First-principles data

substitutional Mo on the W site next to S vacancy in freestanding 2H-WS₂ monolayer was studied in DFT-HSE06 (remark: not checked against measurements), where its binding energy for neutral pair from neutral constituents (isolated defects minus complex) equals 0.00 eV.
a vacancy of Te beside a vacancy of Te in the same plane in free-standing monolayer GaTe was studied in DFT-HSE06 (remark: depends on the cell's size; not checked against measurements), where its binding energy for neutral pair from neutral constituents (isolated defects minus complex) equals 0.52 eV.
Ru on Si's site paired with one Si vacancy in RuSi (Pm-3m) was studied in DFT-r2SCAN (remark: not checked against measurements; uses lower magnetic states in which it wasn't relaxed), where its binding energy for Si vacancy and Ru on Si's site (isolated defects minus complex) equals -0.02 eV.
Fe on Mo's site beside an adatom of H in free-standing monolayer 2H-MoS2 was studied in DFT-HSE06 (remark: not checked against measurements), where its binding energy for neutral pair from neutral constituents (isolated defects minus complex) equals 1.76 eV.
Within r2SCAN+rVV10, substitutional Zr on the Mo site next to Te vacancy in freestanding 2H-MoTe₂ monolayer (remark: not checked against measurements) is found to have a binding energy for neutral pair from neutral constituents (isolated defects minus complex) of 0.30 eV.
Within DFT-HSE06, a vacancy of Hf beside a vacancy of S in free-standing monolayer 1T-HfS2 (remark: not checked against measurements) is found to have a binding energy for neutral pair from neutral constituents (isolated defects minus complex) of 3.39 eV.
Within rev-vdW-DF2, a vacancy of Sb beside a vacancy of Sb in free-standing monolayer antimonene (buckled honeycomb) (remark: depends on the cell's size; not checked against measurements) is found to have a binding energy for neutral pair from neutral constituents (isolated defects minus complex) of 1.38 eV.
substitutional C at one Se site next to a vacant Se site in the same Se plane of freestanding single-layer 2H-WSe₂ was studied in DFT-HSE06 (remark: not checked against measurements), where its binding energy for neutral pair from neutral constituents (isolated defects minus complex) equals -0.04 eV.
V_Ni–V_Al complex in Ni₂Al₃ (P-3m1, No. 164) was studied in RPBE (remark: not checked against measurements), where its binding energy for Al vacancy and Ni vacancy (isolated defects minus complex) equals 0.51 eV.
Within DFT-r2SCAN, complex of one Al atom on an Sc site and one Sc vacancy in Al₃Sc (scandium trialuminide) (Pm-3m, No. 221) (remark: not checked against measurements) is found to have a binding energy for Sc vacancy and Al on Sc's site (isolated defects minus complex) of 0.01 eV.
Sb on In's site beside a vacancy of Se in free-standing monolayer InSe was studied in rev-vdW-DF2 (remark: not checked against measurements), where its binding energy for neutral pair from neutral constituents (isolated defects minus complex) equals 0.88 eV.
a vacancy of Pt beside a vacancy of Se in free-standing monolayer 1T-PtSe2 was studied in rev-vdW-DF2 (remark: depends on the cell's size; not checked against measurements), where its binding energy for neutral pair from neutral constituents (isolated defects minus complex) equals 0.94 eV.
Complex of one Ca atom on an Si site and one Si vacancy in CaSi₂ (calcium disilicide) (R-3m, No. 166) was studied in RPBE (remark: not checked against measurements), where its binding energy for Si vacancy and Ca on Si's site (isolated defects minus complex) equals 2.06 eV.
V_Sc–V_Al complex in ScAl (Pm-3m, No. 221) was studied in RPBE (remark: not checked against measurements), where its binding energy for Al vacancy and Sc vacancy (isolated defects minus complex) equals -0.05 eV.
Within DFT-r2SCAN, Si vacancy in Ru2Si (Pnma) (remark: not checked against measurements; its lowest form is Ru vacancy plus Ru on Si's site) is found to have a binding energy for Ru vacancy and Ru on Si's site (isolated defects minus complex) of 0.31 eV.
Within DFT-r2SCAN, complex of one Al atom on an Ca site and one Ca vacancy in Al₂Ca (Fd-3m, No. 227) (remark: not checked against measurements) is found to have a binding energy for Ca vacancy and Al on Ca's site (isolated defects minus complex) of 0.02 eV.
Within r2SCAN+rVV10, Ta_Mo with adjacent adsorbed H in monolayer 2H-MoSe₂ without substrate (remark: the same atoms are lower as another defect; not checked against measurements) is found to have a binding energy for neutral pair from neutral constituents (isolated defects minus complex) of 1.24 eV.
Al-Sc divacancy in Al2Sc (Fd-3m) was studied in DFT-r2SCAN (remark: not checked against measurements), where its binding energy for Al vacancy and Sc vacancy (isolated defects minus complex) equals 0.23 eV.
Within DFT-HSE06, a vacancy of S beside a vacancy of S across the layer in free-standing monolayer GeS (puckered) (remark: depends on the cell's size; not checked against measurements) is found to have a binding energy for neutral pair from neutral constituents (isolated defects minus complex) of 0.38 eV.
Within RPBE, complex of one Al atom on an Os site and one Os vacancy in Os₂Al₃ (I4/mmm, No. 139) (remark: not checked against measurements; uses lower magnetic states in which it wasn't relaxed) is found to have a binding energy for Os vacancy and Al on Os's site (isolated defects minus complex) of 0.29 eV.
Within DFT-r2SCAN, the point defect Vac(Al) in Cu₂Al₃ (P-3m1, No. 164) (remark: not checked against measurements; its lowest form is Cu vacancy plus Cu on Al's site) is found to have a binding energy for Cu vacancy and Cu on Al's site (isolated defects minus complex) of 0.12 eV.
Complex of one Al atom on an W site and one W vacancy in Al₅W (P6₃22, No. 182) was studied in RPBE (remark: not checked against measurements; its lowest form is Al vacancy plus 2 × Al on W's site), where its binding energy for Al vacancy and 2 × Al on W's site (isolated defects minus complex) equals 1.08 eV.
Within DFT-r2SCAN, V_Ti–V_Si complex in TiSi (titanium monosilicide) (Pnma, No. 62) (remark: not checked against measurements; uses lower magnetic states in which it wasn't relaxed) is found to have a binding energy for Si vacancy and Ti vacancy (isolated defects minus complex) of 0.89 eV.
Within RPBE, complex of one Mo atom on an Si site and one Si vacancy in Mo₅Si₃ (pentamolybdenum trisilicide) (I4/mcm, No. 140) (remark: not checked against measurements) is found to have a binding energy for Si vacancy and Mo on Si's site (isolated defects minus complex) of 0.06 eV.
Ni-Si divacancy in Ni2Si (Pnma) was studied in DFT-PBEsol (remark: not checked against measurements), where its binding energy for Si vacancy and Ni vacancy (isolated defects minus complex) equals 0.06 eV.
Within DFT-HSE06, a vacancy of S beside a vacancy of S across the layer in free-standing monolayer 1T-ZrS2 (remark: depends on the cell's size; the same atoms are lower as another defect; not checked against measurements) is found to have a binding energy for neutral pair from neutral constituents (isolated defects minus complex) of -0.45 eV.
Within DFT-HSE06, a vacancy of S beside a vacancy of S in the same plane in free-standing monolayer 1T-SnS2 (remark: the same atoms are lower as another defect; not checked against measurements) is found to have a binding energy for neutral pair from neutral constituents (isolated defects minus complex) of 0.57 eV.
Complex of one Pt atom on an Al site and one Al vacancy in Pt₂Al₃ (P-3m1, No. 164) was studied in DFT-PBEsol (remark: not checked against measurements; its lowest form is 2 × Al vacancy plus Pt interstitial), where its binding energy for 2 × Al vacancy and Pt interstitial (isolated defects minus complex) equals 0.72 eV.
Complex of one Ca atom on an Si site and one Si vacancy in CaSi (calcium monosilicide) (Cmcm, No. 63) was studied in DFT-PBEsol (remark: not checked against measurements), where its binding energy for Si vacancy and Ca on Si's site (isolated defects minus complex) equals 1.18 eV.
Complex of one Cu atom on an Al site and one Al vacancy in Cu₃Al (Pmmn, No. 59) (with the a axis shorter than b) was studied in RPBE (remark: not checked against measurements; its lowest form is Cu vacancy plus 2 × Cu on Al's site), where its binding energy for Cu vacancy and 2 × Cu on Al's site (isolated defects minus complex) equals 0.05 eV.
Within rev-vdW-DF2, an in-plane S divacancy in free-standing puckered monolayer SnS (remark: the same atoms are lower as another defect; not checked against measurements) is found to have a binding energy for neutral pair from neutral constituents (isolated defects minus complex) of 0.03 eV.
Complex of one Rh atom on an Si site and one Si vacancy in Rh₂Si (Pnma, No. 62) was studied in RPBE (remark: not checked against measurements), where its binding energy for Si vacancy and Rh on Si's site (isolated defects minus complex) equals 0.09 eV.